Simulation summary

Within RPBE, VNb2CN2 in I4/mmm (on the lattice of ZrNb2CN2) is found to have an average DOS within approximately ±0.2 eV of the Fermi level of 0.598 states/eV per atom. cubic ReO3 in Pm-3m was studied in SCAN (remark: doubtful), where its average DOS within approximately ±0.2 eV of the Fermi level equals 0.214 states/eV per atom. C15 V2Ta was studied in r²SCAN, where its average DOS within approximately ±0.2 eV of the Fermi level equals 1.293 states/eV per atom. HfCu2In in Fm-3m was studied in GGA-PBEsol, where its average DOS within approximately ±0.2 eV of the Fermi level equals 0.323 states/eV per atom, its avg. Fermi velocity vF equals 7.278 10⁵ m/s, its isotropic shear modulus μ (Hill approximation) equals 56.03 GPa, its VRH Young's modulus equals 148.1 GPa, its elastic stiffness c11 equals 181.0 GPa and its elastic stiffness c12 equals 117.3 GPa.